Simulation summary

DFT-r2SCAN run on an O vacancy with added F near the interface of amorphous La2O3 on amorphous SiO2, 3.1 Å into the amorphous La2O3 from interface 1 (remark: one site in one model; a lower electronic state wasn't relaxed; not checked against measurements) finished: energy to release F to an interstitial site 5.2 Å into amorphous La2O3, Fermi level at the CBM of amorphous La2O3 = -0.19 eV